Simulation summary

- MnSnS$_2$ (#31): r²SCAN+rVV10 formation energy -0.79 eV/atom
- Mg2Zn2SiN4 (Pbca): r2SCAN formation energy -0.76 eV/atom
- RuSiO$_6$ (#2): r²SCAN+rVV10 formation energy -1.56 eV/atom
- La3O4F (P-1): r2SCAN formation energy -3.83 eV/atom